Computed values

a parallel bilayer of BN midway between Ab Bc and Ab Ca stacking (at -1% biaxial strain, sites lettered from the bottom, anions in capitals) was studied in rev-vdW-DF2 (remark: not checked against measurements; sensitive to the choice of valence shells), where its energy relative to Ab Bc stacking equals 3.99 meV per unit cell and its interlayer spacing between the facing atomic planes equals 3.319 Å.

The reaction Si-C + HCl → Si-Cl + H-C of one molecule with one Si-C bond in organosilicate glass (SiCOH) with CH2 as a quarter of its bridges (modelled as Si32C16O48H32) (at one 1.84 Å bond picked as typical, with the attacked Si bonded to 3 O and 1 C, and the leaving C to 2 H and 2 Si at angles of 105°, 106° and 132° to the bond) was studied in r2SCAN+rVV10 (remark: the glass is a bond-switching model), where its zero-point correction to the energy of the molecule beside the bond before it reacts (relative to the free gas and the empty glass) equals 0.04 eV, its zero-point correction to the transition-state energy (relative to the free gas and the empty glass) equals 0.10 eV and its zero-point correction to the reaction energy (from the free gas and the empty glass) equals 0.17 eV.